Calculated properties

compound & case & theory & HOMO energy [eV] & LUMO energy (may be a diffuse state) [eV] & continuum solvation energy [kJ/mol] & dipole moment (about the center of mass) [D] \\
\hline
[In(C2H7O7P2)(H2O)4]²⁺ complex in water & octahedral, singlet, ligand bound by 2 phosphoryl O, protonated at alcohol O and phosphoryl O ×3; ligand, in any protonation state: 1-hydroxyethane-1,1-diphosphonate & ωB97M-V/SMD//B3LYP-D4 with no outer waters & -10.580 & -0.041 & -949.0 & 21.28 \\